Computed values

1. densified amorphous SiO2, one CH4 molecule, at one cell's bottleneck, in a ring of 7 Si and 7 O atoms, centred 1.84 Å from the nearest atom of the undisturbed glass, closest contact H to O 1.99 Å, at the transition state: r2SCAN+rVV10 (remark: the glass is a bond-switching model) Bader charge of the molecule 0.00 e, longest bond length in the molecule 1.081 Å, largest displacement of an atom of the glass 0.68 Å, strain energy of the glass 1.71 eV